At the r2SCAN+rVV10 level, a parallel heterobilayer of PtS2 on GaS with AbbA BcA stacking (stacking listed bottom to top, anions in uppercase, layers strained to a common in-plane lattice constant) (remark: not checked against measurements) shows a VBM energy at 0.23 of the way from Γ to K, with the vacuum level above the slab set to zero of -6.325 eV, a share of the VBM partial charge density in layer 1 from the bottom of 47 %, a share of the VBM partial charge density in layer 2 from the bottom of 53 %, a vacuum-aligned CBM (top-side vacuum, 0.46 of the way from Γ to M) of -4.648 eV, a layer 1 contribution to the CBM (layers counted from the bottom) of 3 % and a layer 2 contribution to the CBM (layers counted from the bottom) of 97 %. At the HSE06 on r2SCAN+rVV10 geometries level, a parallel bilayer of WS2 in AbA BcB stacking (at -2% biaxial strain, sites lettered from the bottom, anions in capitals) (remark: not checked against measurements) shows a vacuum-aligned VBM at Γ (upper-side vacuum) of -5.940 eV, a share of the VBM partial charge density in layer 1 from the bottom of 48 %, a share of the VBM partial charge density in layer 2 from the bottom of 52 %, an E_CBM at wave vector 0.53 × ΓK w.r.t. the vacuum above the top surface of -3.733 eV, a layer 1 contribution to the CBM (layers counted from the bottom) of 57 % and a layer 2 contribution to the CBM (layers counted from the bottom) of 43 %.